Task: estimate the r2SCAN+rVV10 result for C12H20Ca2CuN6O22 (space group P-1).
Answer: computed energy gap 1.9 eV

Task: estimate the r²SCAN result for Ba3Zn2In2 (space group C2/m).
Answer: partial DOS of Ba 5d states at E_F per eV and Ba atom 0.50, partial DOS of Zn 3d states at E_F per eV and Zn atom 0.005, partial DOS of In 5s states at E_F per eV and In atom 0.027 and partial DOS of In 5p states at E_F per eV and In atom 0.73